First-principles data

compound; space group; method; lowest optical phonon at the zone centre (negative if imaginary) [cm⁻¹]
C5H3Br2N; #42; rVV10; 33.43